First-principles data

Compound, System, Method, Remark, Transition level above valence band of 4H-SiC (+1/0) [eV], Transition level above valence band of 4H-SiC (0/-1) [eV]
an O vacancy with added H near the interface of SiO2 on 4H-SiC(11-20), 0.6 Å into the amorphous SiO2 from interface 1, DFT-r2SCAN, one site in one model; a metastable level in HSE06; the passivant doesn't stay bonded at the defect; the same calculation in HSE06 missed its lab check, 1.09, 1.30